crystal; method; remark; result
F-43m BAs(110) on Fd-3m MgAl2O4(110); r2SCAN+rVV10; -; "ideal work of separation 1.49 J/m^2; shortest nearest-neighbour distance across the interface 1.44 Å; interfacial dipole shift 1.55 eV"
Imm2 Cu2GeTe3(121) on P63/m LaBr3(10-10); r2SCAN+rVV10; this method failed a lab check: work of separation; ideal work of separation 0.23 J/m^2
cubic Co₂FeAl(110)/cubic HoRh(110); r2SCAN+rVV10; -; "ideal work of separation 3.22 J/m^2; shortest nearest-neighbour distance across the interface 2.61 Å; Φ(Co₂FeAl) − Φ(HoRh) 1.03 eV"
cubic Co₂FeSi(110)/cubic CoAl₂O₄(110); r2SCAN+rVV10; this method failed a lab check: work of separation; ideal work of separation 1.58 J/m^2
P63/mcm Y5Ge3(10-10) on P4/nmm HfSiS(001); r2SCAN+rVV10; -; "ideal work of separation 1.62 J/m^2; shortest nearest-neighbour distance across the interface 2.67 Å; Φ(Y₅Ge₃) − Φ(HfSiS) -1.65 eV"
hexagonal Co(0001)/hexagonal NaO(101̄0); r2SCAN+rVV10; this method failed a lab check: work of separation; ideal work of separation 2.11 J/m^2
C2/m TaSb2(001) on Pbcn W2C(111); r2SCAN+rVV10; -; "ideal work of separation 3.92 J/m^2; shortest nearest-neighbour distance across the interface 2.13 Å; Φ(TaSb₂) − Φ(W₂C) -0.64 eV"
hexagonal ZrNi₃(0001)/trigonal HfTe₂(0001); r2SCAN+rVV10; -; "ideal work of separation 1.35 J/m^2; shortest nearest-neighbour distance across the interface 2.54 Å; Φ(ZrNi₃) − Φ(HfTe₂) -0.15 eV"